Calculated properties

With PBE+D3, we obtain for 2H-SiC in P63mc a calculated direct gap Eg,dir of 3.967 eV. When SiC (cubic, F-43m) is measured, the smallest direct gap is 6.0 eV (300 K).
With DFT-r2SCAN, we obtain for Ba substituting for K in KCu4Se3 in P4/mmm (1 in 4) a mean density of states in a window of roughly ±0.4 eV centred on EF of 0.387 states/eV per atom.
Calculations on ordered Zr0.25Ti0.75N in Cmmm with rSCAN yield a mean density of states in a window of roughly ±0.4 eV centred on EF of 0.392 states/eV per atom.
Calculations on a slab cut parallel to the (100) plane of tantalum trialuminide (thickness ~8 Å, In replacing the outermost Al atoms) with DFT-PBE yield a mean nearest-neighbour distance of 2.769 Å, a vertical distance between the top and bottom atoms of 6.668 Å and a distance from a substituted site to the nearest host atom in the film of 2.860 Å.
Calculations on a neutral lattice vacancy in germanium (supercell size: 32 atoms, reference: pure elements) with GFN1-xTB (tight binding) yield an energy of formation of 1.07 eV. Experiment gives Ge (diamond cubic, Fd-3m) a vacancy formation energy of 2 eV (approximate, charged vacancies, quenching).
With revPBE, we obtain for a 2D sheet of ordered Mo0.75W0.25Te2 (remark: doubtful: it includes the strain energy of another functional's geometry) an E_f of -0.23 eV atom⁻¹.
With r²SCAN+rVV10, we obtain for HSnPO3 in Cc an average interlayer spacing of 6.020 Å.
Calculations on the (0001) surface of Sr3CrN3 in P63/m (7.8 Å film) with DFT-r2SCAN (remark: doubtful: a reported test of magnetic order or of stability may not show what is said of it) yield a work function Φ of 2.53 eV.
Calculations on a 2D sheet of HfZr2S6 in C2/m (1L) with PBE+D3(BJ) yield an ionization energy of 6.38 eV.
Calculations on SrCaHfZrO6 in I-4 with DFT-PBEsol (remark: doubtful: it includes the strain energy of another functional's geometry) yield a mixing enthalpy with respect to I-42m SrCaHf2O6 and I-42m SrCaZr2O6 of 0.208 meV/atom.
With MACE-MPA-0 (machine-learned potential), we obtain for a neutral Ti interstitial in HfNbTi2O8 in P1 (36-atom cell, from the pure elements) an energy of formation of 0.72 eV.
With PBE+D3(BJ), we obtain for ordered AlSb0.25P0.75 in P-43m an electron effective mass m* of 0.23 mₑ.
With PBE+D3, we obtain for the (110) surface of zinc-blende InSb in F-43m (7.0 Å film) a specific surface energy of 0.55 J m⁻².
Calculations on the (001) facet of orthorhombic perovskite sodium zinc fluoride (d_slab = 5.4 Å) with HSE06@PBE yield a calculated energy band gap of 6.29 eV.
Calculations on N-site C (site 2 of 3) in B4N3As in P3m1 (C doping level: 16.7%) with DFT-r2SCAN yield a mean density of states in a window of roughly ±0.4 eV centred on EF of 0.059 states/eV per atom.
Calculations on ZnTe in P63mc with HSE06@PBE yield a calculated energy band gap of 2.27 eV. Experiment gives ZnTe (F-43m) a band gap of 2.26 eV (bulk).